Na-Au-Sn compound NaAuSn (Pnma, #62) by Ziman's formula (on r2SCAN's electron-phonon coupling, with PBEsol's spin-orbit correction) -> rise of the phonon-limited resistivity with temperature at 300 K in r2SCAN, with any correction for spin-orbit coupling 0.343 % per K
yttrium hafnium nitride YHf2N3 (P63/mmc, #194), spin-orbit: if heavy by Ziman's formula (on r2SCAN's electron-phonon coupling, with PBEsol's spin-orbit correction) -> rise of the phonon-limited resistivity with temperature at 300 K in r2SCAN, with any correction for spin-orbit coupling 0.446 % per K
Hf2NbAl (Cmcm) by Ziman's formula (on r2SCAN's electron-phonon coupling, with PBEsol's spin-orbit correction) -> rise of the phonon-limited resistivity with temperature at 300 K in r2SCAN, with any correction for spin-orbit coupling 0.355 % per K
AgSb3 (R-3m) by Ziman's formula (on r2SCAN's electron-phonon coupling, with PBEsol's spin-orbit correction) -> rise of the phonon-limited resistivity with temperature at 300 K in r2SCAN, with any correction for spin-orbit coupling 0.340 % per K
lutetium zinc nitride Lu2ZnN (Cmcm, #63) by Ziman's formula (on r2SCAN's electron-phonon coupling, with PBEsol's spin-orbit correction) -> rise of the phonon-limited resistivity with temperature at 300 K in r2SCAN, with any correction for spin-orbit coupling 0.378 % per K
tungsten aluminum boride W2AlB2 (P4/mbm, #127) by Ziman's formula (on r2SCAN's electron-phonon coupling, with PBEsol's spin-orbit correction) -> rise of the phonon-limited resistivity with temperature at 300 K in r2SCAN, with any correction for spin-orbit coupling 0.435 % per K
Hf-Rh-Hg compound Hf4RhHg (P4/mmm, #123) by Ziman's formula (on r2SCAN's electron-phonon coupling, with PBEsol's spin-orbit correction) -> rise of the phonon-limited resistivity with temperature at 300 K in r2SCAN, with any correction for spin-orbit coupling 0.346 % per K
Ca-Pt-Zn compound CaPtZn2 (Cmcm, #63), spin-orbit: if heavy by Ziman's formula (on r2SCAN's electron-phonon coupling, with PBEsol's spin-orbit correction) -> rise of the phonon-limited resistivity with temperature at 300 K in r2SCAN, with any correction for spin-orbit coupling 0.345 % per K
Ir-Zn compound Ir3Zn (P63/mmc, #194), spin-orbit: if heavy by Ziman's formula (on r2SCAN's electron-phonon coupling, with PBEsol's spin-orbit correction) -> rise of the phonon-limited resistivity with temperature at 300 K in r2SCAN, with any correction for spin-orbit coupling 0.347 % per K
titanium tritelluride (P21/m, #11) by Ziman's formula (on r2SCAN's electron-phonon coupling, with PBEsol's spin-orbit correction) -> rise of the phonon-limited resistivity with temperature at 300 K in r2SCAN, with any correction for spin-orbit coupling 0.348 % per K
rock salt gallium monotelluride (Fm-3m, #225) by Ziman's formula (on r2SCAN's electron-phonon coupling, with PBEsol's spin-orbit correction) -> rise of the phonon-limited resistivity with temperature at 300 K in r2SCAN, with any correction for spin-orbit coupling 0.343 % per K
yttrium platinum oxide Y3PtO (Cmcm, #63) by Ziman's formula (on r2SCAN's electron-phonon coupling, with PBEsol's spin-orbit correction) -> rise of the phonon-limited resistivity with temperature at 300 K in r2SCAN, with any correction for spin-orbit coupling 0.352 % per K
Pd-Sn compound PdSn4 (Ccce, #68) by Ziman's formula (on r2SCAN's electron-phonon coupling, with PBEsol's spin-orbit correction) -> rise of the phonon-limited resistivity with temperature at 300 K in r2SCAN, with any correction for spin-orbit coupling 0.342 % per K
tin telluride Sn2Te3 (P-3m1, #164) by Ziman's formula (on r2SCAN's electron-phonon coupling, with PBEsol's spin-orbit correction) -> rise of the phonon-limited resistivity with temperature at 300 K in r2SCAN, with any correction for spin-orbit coupling 0.340 % per K
V-W compound VW7 (P4/mmm, #123) by Ziman's formula (on r2SCAN's electron-phonon coupling, with PBEsol's spin-orbit correction) -> rise of the phonon-limited resistivity with temperature at 300 K in r2SCAN, with any correction for spin-orbit coupling 0.379 % per K
Sn4SbSe7 (P-3m1), spin-orbit: if heavy by Ziman's formula (on r2SCAN's electron-phonon coupling, with PBEsol's spin-orbit correction) -> rise of the phonon-limited resistivity with temperature at 300 K in r2SCAN, with any correction for spin-orbit coupling 0.340 % per K
LiPt3Be2 (P4/mmm), spin-orbit: if heavy by Ziman's formula (on r2SCAN's electron-phonon coupling, with PBEsol's spin-orbit correction) -> rise of the phonon-limited resistivity with temperature at 300 K in r2SCAN, with any correction for spin-orbit coupling 0.410 % per K
niobium tungsten carbide NbW2C2 (R-3m, #166) by Ziman's formula (on r2SCAN's electron-phonon coupling, with PBEsol's spin-orbit correction) -> rise of the phonon-limited resistivity with temperature at 300 K in r2SCAN, with any correction for spin-orbit coupling 0.387 % per K
Hf4CN3 (R-3m) by Ziman's formula (on r2SCAN's electron-phonon coupling, with PBEsol's spin-orbit correction) -> rise of the phonon-limited resistivity with temperature at 300 K in r2SCAN, with any correction for spin-orbit coupling 0.418 % per K
lead lanthanum telluride PbLa4Te3 (I4/mmm, #139) by Ziman's formula (on r2SCAN's electron-phonon coupling, with PBEsol's spin-orbit correction) -> rise of the phonon-limited resistivity with temperature at 300 K in r2SCAN, with any correction for spin-orbit coupling 0.345 % per K
osmium boride Os7B3 (P63mc, #186) by Ziman's formula (on r2SCAN's electron-phonon coupling, with PBEsol's spin-orbit correction) -> rise of the phonon-limited resistivity with temperature at 300 K in r2SCAN, with any correction for spin-orbit coupling 0.360 % per K
Ca-Pt-Al compound CaPtAl (Pnma, #62) by Ziman's formula (on r2SCAN's electron-phonon coupling, with PBEsol's spin-orbit correction) -> rise of the phonon-limited resistivity with temperature at 300 K in r2SCAN, with any correction for spin-orbit coupling 0.362 % per K
bcc wolfram, spin-orbit: if heavy by Ziman's formula (on r2SCAN's electron-phonon coupling, with PBEsol's spin-orbit correction) -> rise of the phonon-limited resistivity with temperature at 300 K in r2SCAN, with any correction for spin-orbit coupling 0.369 % per K
Pt-Ag compound PtAg2 (P-3m1, #164) by Ziman's formula (on r2SCAN's electron-phonon coupling, with PBEsol's spin-orbit correction) -> rise of the phonon-limited resistivity with temperature at 300 K in r2SCAN, with any correction for spin-orbit coupling 0.348 % per K
hafnium digermanide (Cmcm, #63) by Ziman's formula (on r2SCAN's electron-phonon coupling, with PBEsol's spin-orbit correction) -> rise of the phonon-limited resistivity with temperature at 300 K in r2SCAN, with any correction for spin-orbit coupling 0.362 % per K
Ta-Ga compound TaGa2 (Pnma, #62) by Ziman's formula (on r2SCAN's electron-phonon coupling, with PBEsol's spin-orbit correction) -> rise of the phonon-limited resistivity with temperature at 300 K in r2SCAN, with any correction for spin-orbit coupling 0.357 % per K
MgPt5Si (P4/mmm) by Ziman's formula (on r2SCAN's electron-phonon coupling, with PBEsol's spin-orbit correction) -> rise of the phonon-limited resistivity with temperature at 300 K in r2SCAN, with any correction for spin-orbit coupling 0.353 % per K
yttrium hafnium nitride Y4HfN5 (I4, #79) by Ziman's formula (on r2SCAN's electron-phonon coupling, with PBEsol's spin-orbit correction) -> rise of the phonon-limited resistivity with temperature at 300 K in r2SCAN, with any correction for spin-orbit coupling 0.453 % per K
CaTa2Ru3 (P-3m1), spin-orbit: if heavy by Ziman's formula (on r2SCAN's electron-phonon coupling, with PBEsol's spin-orbit correction) -> rise of the phonon-limited resistivity with temperature at 300 K in r2SCAN, with any correction for spin-orbit coupling 0.361 % per K
platinum indium arsenide Pt8In2As (P4/mmm, #123) by Ziman's formula (on r2SCAN's electron-phonon coupling, with PBEsol's spin-orbit correction) -> rise of the phonon-limited resistivity with temperature at 300 K in r2SCAN, with any correction for spin-orbit coupling 0.346 % per K
hafnium tantalum nitride HfTaN (P4/nmm, #129) by Ziman's formula (on r2SCAN's electron-phonon coupling, with PBEsol's spin-orbit correction) -> rise of the phonon-limited resistivity with temperature at 300 K in r2SCAN, with any correction for spin-orbit coupling 0.393 % per K
LiMgPdSn (F-43m) by Ziman's formula (on r2SCAN's electron-phonon coupling, with PBEsol's spin-orbit correction) -> rise of the phonon-limited resistivity with temperature at 300 K in r2SCAN, with any correction for spin-orbit coupling 0.362 % per K